## W (110) [Pm-3n] on Al2O3 (01-12) [R-3c]
r2SCAN+rVV10 results
minimum interfacial distance: 2.18 Å
interfacial dipole shift: 1.40 eV

## Zr (0001) [P63/mmc] on Zn2SiO4 (12-3-1) [R-3], lattice match 3
r2SCAN+rVV10 results
minimum interfacial distance: 2.09 Å
interfacial dipole shift: 0.620 eV

## Mo2C (010) [Pbcn] on Ta2O5 (110) [C2/c]
r2SCAN+rVV10 results
minimum interfacial distance: 2.07 Å
interfacial dipole shift: 0.643 eV

## P63/mmc Mg(0001) on P-3m1 MgO2H2(0001)
r2SCAN+rVV10 results
minimum interfacial distance: 3.13 Å
interfacial dipole shift: 0.575 eV

## LaCu2 (0001) [P6/mmm] on Sr4P2O (101) [I4/mmm]
r2SCAN+rVV10 results
minimum interfacial distance: 2.34 Å
interfacial dipole shift: 2.59 eV

## Cu (100) [Fm-3m] on PrOI (001) [P4/nmm]
r2SCAN+rVV10 results
minimum interfacial distance: 3.04 Å
interfacial dipole shift: 1.00 eV

## C (0001) [P63/mmc] on Ga2O3 (100) [C2/m]
r2SCAN+rVV10 results
minimum interfacial distance: 3.14 Å
interfacial dipole shift: -0.239 eV

## Nb3Si2 (100) [P4/mbm] on K3OI (100) [Pm-3m]
r2SCAN+rVV10 results
minimum interfacial distance: 1.86 Å
interfacial dipole shift: 2.39 eV